{"compound": "LiPd", "space_group": "P6̄m2", "method": "r2SCAN + Boltzmann transport with electron-phonon scattering", "remark": "this method missed its lab check", "a-axis phonon-limited resistivity at 295 K [μΩ·cm]": 2.28, "c-axis phonon-limited resistivity at 295 K [μΩ·cm]": 9.46, "resistivity due to phonon scattering at T = 295 K (1/σ_avg, with σ averaged over directions) [μΩ·cm]": 3.05, "phonon-limited electron mean free path at 295 K, calculated as ρλ divided by the phonon-limited resistivity [nm]": 38.2}
{"compound": "Au₂Be", "space_group": "I4/mmm", "method": "RPBE + Boltzmann transport with electron-phonon scattering", "remark": "the same calculation in r2SCAN missed its lab check", "a-axis phonon-limited resistivity at 295 K [μΩ·cm]": 9.18, "c-axis phonon-limited resistivity at 295 K [μΩ·cm]": 9.05, "resistivity due to phonon scattering at T = 295 K (1/σ_avg, with σ averaged over directions) [μΩ·cm]": 9.14, "phonon-limited electron mean free path at 295 K, calculated as ρλ divided by the phonon-limited resistivity [nm]": 9.83}
{"compound": "C14 ScRu₂", "method": "r2SCAN with spin–orbit coupling + Boltzmann transport", "remark": "the same calculation in r2SCAN missed its lab check; the mean free path is too short for Boltzmann transport to be reliable", "a-axis phonon-limited resistivity at 295 K [μΩ·cm]": 86.0, "c-axis phonon-limited resistivity at 295 K [μΩ·cm]": 49.6, "directionally averaged electron-phonon resistivity at 295 K [μΩ·cm]": 69.1}
{"compound": "anti-NiAs-type rhodium monoboride", "method": "r2SCAN + Boltzmann transport with electron-phonon scattering", "remark": "this method missed its lab check", "a-axis phonon-limited resistivity at 295 K [μΩ·cm]": 8.57, "c-axis phonon-limited resistivity at 295 K [μΩ·cm]": 5.64, "resistivity due to phonon scattering at T = 295 K (1/σ_avg, with σ averaged over directions) [μΩ·cm]": 7.31, "phonon-limited electron mean free path at 295 K, calculated as ρλ divided by the phonon-limited resistivity [nm]": 25.4}
{"compound": "L12 ScGa3", "space_group": "Pm-3m", "method": "RPBE + Boltzmann transport", "remark": "the same calculation in r2SCAN missed its lab check", "phonon contribution to the electrical resistivity at 295 K [μΩ·cm]": 14.1, "phonon contribution to the electrical resistivity at 373 K [μΩ·cm]": 17.9, "phonon contribution to the electrical resistivity at 673 K [μΩ·cm]": 31.8}
{"compound": "delta-NbNi₃", "system": "axes a < c < b", "method": "r2SCAN + Boltzmann transport with electron-phonon scattering", "remark": "this method missed its lab check", "a-axis phonon-limited resistivity at 295 K [μΩ·cm]": 21.1, "phonon-limited electrical resistivity along b at 295 K [μΩ·cm]": 19.2, "c-axis phonon-limited resistivity at 295 K [μΩ·cm]": 44.2, "resistivity due to phonon scattering at T = 295 K (1/σ_avg, with σ averaged over directions) [μΩ·cm]": 24.5, "phonon-limited electron mean free path at 295 K, calculated as ρλ divided by the phonon-limited resistivity [nm]": 5.40}
{"compound": "half-Heusler MgPdSb", "method": "PBEsol + Boltzmann transport with electron-phonon scattering", "remark": "the same calculation in r2SCAN missed its lab check", "phonon contribution to the electrical resistivity at 295 K [μΩ·cm]": 9.83, "phonon-limited electron mean free path at 295 K, calculated as ρλ divided by the phonon-limited resistivity [nm]": 11.5}
{"compound": "Li₂PdAl", "space_group": "F4̄3m", "method": "RPBE + Boltzmann transport with electron-phonon scattering", "remark": "the same calculation in r2SCAN missed its lab check", "phonon contribution to the electrical resistivity at 295 K [μΩ·cm]": 7.97, "phonon-limited electron mean free path at 295 K, calculated as ρλ divided by the phonon-limited resistivity [nm]": 10.7}
{"compound": "BaPd", "space_group": "Cmcm", "system": "axes a < c < b", "method": "r2SCAN + Boltzmann transport with electron-phonon scattering", "remark": "this method missed its lab check; may not be converged", "a-axis phonon-limited resistivity at 295 K [μΩ·cm]": 52.6, "phonon-limited electrical resistivity along b at 295 K [μΩ·cm]": 46.3, "c-axis phonon-limited resistivity at 295 K [μΩ·cm]": 24.1, "resistivity due to phonon scattering at T = 295 K (1/σ_avg, with σ averaged over directions) [μΩ·cm]": 36.6, "phonon-limited electron mean free path at 295 K, calculated as ρλ divided by the phonon-limited resistivity [nm]": 25.5}
{"compound": "B2 ruthenium aluminide", "method": "RPBE + Boltzmann transport with electron-phonon scattering", "remark": "the same calculation in r2SCAN missed its lab check", "phonon contribution to the electrical resistivity at 295 K [μΩ·cm]": 7.26, "phonon-limited electron mean free path at 295 K, calculated as ρλ divided by the phonon-limited resistivity [nm]": 7.86}
{"compound": "PdBi", "space_group": "P6₃/mmc", "method": "r2SCAN + Boltzmann transport with electron-phonon scattering", "remark": "this method missed its lab check", "a-axis phonon-limited resistivity at 295 K [μΩ·cm]": 10.4, "c-axis phonon-limited resistivity at 295 K [μΩ·cm]": 13.3, "resistivity due to phonon scattering at T = 295 K (1/σ_avg, with σ averaged over directions) [μΩ·cm]": 11.2, "phonon-limited electron mean free path at 295 K, calculated as ρλ divided by the phonon-limited resistivity [nm]": 9.33}
{"compound": "LiPt₇", "space_group": "Fm3̄m", "method": "r2SCAN + Boltzmann transport", "remark": "this method missed its lab check", "phonon contribution to the electrical resistivity at 295 K [μΩ·cm]": 11.0, "phonon contribution to the electrical resistivity at 373 K [μΩ·cm]": 13.9, "phonon contribution to the electrical resistivity at 673 K [μΩ·cm]": 24.1}